DFT results

[HSE06] MgZn7Se8 (F-43m, no. 216), Au dopant on a Zn site, alloy with ordered site occupancy, 4b crystallographic site with 4 adjacent selenium atoms, 2.47 Å away on average: dNN(Au–Se) at q = +1 = 2.52 Å, off-center displacement of Au (charge state +1) = 0.11 Å, dNN(Au–Se) at q = 0 = 2.55 Å, off-center displacement of Au (charge state 0) = 0.06 Å, dNN(Au–Se) at q = -1 = 2.52 Å, off-center displacement of Au (charge state -1) = 0.10 Å
[DD-RSH-CAM] 2H-MoSe2 (P63/mmc), Au on Mo's site (remark: this charge state isn't settled): dNN(Au–Se) at q = -2 = 2.45 Å, off-center displacement of Au (charge state -2) = 0.59 Å